First-principles data

At the DFT-HSE06 level, free-standing h-BN monolayer with an P adatom (remark: lacks dispersion, which matters here; such sites, shapes and spins missed their lab check) shows a nearest-neighbour P–N distance in charge state 0 of 4.08 Å and a QB(P) at q = 0 of 0.01 e.
According to DD-RSH-CAM, P replacing N in alpha-GaN (remark: this charge state isn't settled) has a nearest-neighbour P–N distance, charge state +3 of 1.75 Å, a P off-site displacement, q = +3 of 0.59 Å, a nearest-neighbour P–N distance, charge state +2 of 1.85 Å, a P off-site displacement, q = +2 of 0.50 Å, a nearest-neighbour P–Ga distance, charge state +1 of 2.22 Å and a P off-site displacement, q = +1 of 0.08 Å.
According to DFT-HSE06, P replacing Si in β-Si3N4 (P63/m) has a nearest-neighbour P–N distance, charge state +1 of 1.65 Å, a P off-site displacement, q = +1 of 0.01 Å, a nearest-neighbour P–N distance, charge state -1 of 1.72 Å, a P off-site displacement, q = -1 of 1.40 Å, a nearest-neighbour P–N distance, charge state -3 of 1.78 Å and a P off-site displacement, q = -3 of 1.80 Å.
According to DD-RSH-CAM, P replacing B in monoclinic Al7BN8 (Cm) (ordered phase of the alloy) (remark: this charge state isn't settled) has a nearest-neighbour P–N distance, charge state -4 of 1.85 Å and a P off-site displacement, q = -4 of 0.68 Å.
At the DFT-HSE06 level, an interstitial P atom in monoclinic ScAl7N8 (Cm) (ordered phase of the alloy) (remark: the guest may have taken a host atom's site; this charge state isn't settled) shows a nearest-neighbour P–N distance, charge state +5 of 1.66 Å and a nearest-neighbour P–Al distance, charge state -3 of 2.20 Å.
At the DFT-r2SCAN level, interstitial P in YAl3N4 (Cm) (an ordered alloy) (remark: the guest may have taken a host atom's site; this charge state isn't settled) shows a nearest-neighbour P–N distance, charge state +5 of 1.61 Å.
At the DD-RSH-CAM level, P on N's site in Si2ON2 (Cmc21) shows a nearest-neighbour P–N distance, charge state +2 of 1.94 Å, a P off-site displacement, q = +2 of 1.39 Å, a nearest-neighbour P–Si distance, charge state +1 of 2.12 Å, a P off-site displacement, q = +1 of 0.57 Å, a nearest-neighbour P–Si distance, charge state 0 of 2.11 Å and a P off-site displacement, q = 0 of 0.93 Å.